DFT results

Crystal, Space group, Case, Functional, Result
CdZnTeSe, R3m, temperature: 300, "Boltzmann equation in PET-MAD, on a structure that the potential relaxed and DFT didn't", "relative weight of the Wigner coherence term in κ_lat at room temperature (BTE with an ML interatomic potential) 0.89 %; proportion of heat-carrying phonon scattering due to 4-phonon interactions at room temperature (Peierls-Boltzmann equation, machine-learning force field) 19.3 %; MLIP-BTE mean free path Λ50 at 50% thermal conductivity accumulation at room temperature 121.6 nm; phonon thermal conductivity along a at room temperature from the BTE with MLIP force constants 8.06 W/mK; b-axis lattice thermal conductivity at room temperature (machine-learned interatomic potential, phonon BTE) 8.06 W/mK; lattice contribution to the c-axis thermal conductivity at room temperature from Boltzmann transport theory with a machine learning potential (MLP) 6.83 W/mK"
Na2TaNbO4, Pm, -, r2SCAN, magnetic moment per atom 0.00 Bohr magnetons per atom